Calculations on the recoil ejection of S from the surface of initially clean Cu(111) surface with S at a coverage of 9.1 × 10¹⁴ cm⁻² (outermost S atom with 3 S-Cu bonds to the surface, 6.884 eV recoil along the outward surface normal, 0.66 nm² cell, 0 K, single trajectory) with r2SCAN molecular dynamics yield a local moment μ_S (within atomic spheres, t = 8.45 fs) of 0.00 Bohr magnetons, a local moment μ_S (within atomic spheres, t = 18.21 fs) of 0.00 Bohr magnetons, a local moment μ_S (within atomic spheres, t = 30.67 fs) of 0.55 Bohr magnetons, a local moment μ_S (within atomic spheres, t = 44.03 fs) of 0.76 Bohr magnetons, a local moment μ_S (within atomic spheres, t = 68.84 fs) of 0.97 Bohr magnetons and a local moment μ_S (within atomic spheres, t = 98.54 fs) of 1.05 Bohr magnetons.